First-principles data

Task: estimate the r²SCAN0, of the electrons alone, at long wavelengths result for HoGeF7 [#14].
Answer: real part of the refractive index 1.446 and optical anisotropy Δn 0.007